First-principles data

Calculations on a single Cu adatom at an A step (with a square microfacet) of Pd(111) with transition-state theory on PBEsol (remark: the same calculation in r2SCAN+rVV10 missed its lab check on barriers) yield an on-terrace surface-diffusion hopping rate per path at 25 °C of 1.7e+10 s⁻¹ and an on-terrace surface-diffusion hopping rate per path at 100 °C of 4.5e+10 s⁻¹.
Calculations on Mo on the Al site (Mo(Al)) in AlN (aluminum nitride) (charge 0, spin 1/2, about Cs symmetry, nucleus: Al with 4 N at 1.87 to 1.89 Å, 3.19 Å from the atom with the most spin, mean of 2 alike) with DD-PBE0 on HSE06 geometries (remark: the ground state is unsure; the isotropic part lacks core polarization) yield an isotropic component of the aluminum-27 hyperfine interaction of 3.39 MHz and a ²⁷Al anisotropic hyperfine constant b (A∥ = a + 2b) of 0.53 MHz.
Calculations on a C atom (bonded to 3 H and N; C-N 1.49 Å) of intact adsorbed Hf(NEtMe)4 on bare β-Si3N4(0001) (coverage 0.67 per nm²) with r2SCAN ΔSCF on r2SCAN+rVV10 geometries (remark: not checked against measurements; the surface is metastable, as it has a lower form; partly dissociated, with a bond stretched by over 18%) yield a core-level C 1s binding-energy shift relative to C bonded to 3 H and N in gaseous Hf(NEtMe)4, a mean over 4 such atoms of -0.36 eV, an initial-state C 1s binding energy shift vs. C bonded to 3 H and N in gas-phase Hf(NEtMe)4, mean of 4 such atoms of 0.71 eV and a C 1s CLS final-state contribution (ref. C bonded to 3 H and N, gaseous Hf(NEtMe)4, mean over 4 such atoms) of -1.07 eV.
Calculations on the band of the O-H stretch of OH bonded to Si (one mode per cell) at the reacting site before the step O-SiMe3* + SiH2Cl2 → O-SiH2Cl* + SiMe3Cl (earlier: SiMe3(NMe2) binds at O-H and loses NMe2 as HNMe2) on α-cristobalite SiO2(101) with 4.9 single silanols per nm² (1.6 nm² cell) with r2SCAN+rVV10 yield an average interatomic distance in the bonds that stretch of 0.963 Å and a bond-projected interatomic force constant in Cartesian coordinates of 48.9 eV/Å².